When atomic H adsorbed as a layer on the Si- and Ti-terminated (0001) face of Ti5Si3 (10.4 H atoms/nm²) is calculated with BEEF-vdW on rescaled rev-vdW-DF2 geometries (remark: the same calculation in rev-vdW-DF2 missed its lab check on pure metals), the mean adsorption energy per H atom (H taken from gaseous ½ H2, negative if exothermic) is -0.23 eV.
When a layer of H adatoms on Ru(10-10) (14.4 H atoms/nm²) is calculated with RPBE on rescaled rev-vdW-DF2 geometries (remark: the same calculation in rev-vdW-DF2 missed its lab check on pure metals), the mean adsorption energy per H atom (H taken from gaseous ½ H2, negative if exothermic) is -0.39 eV.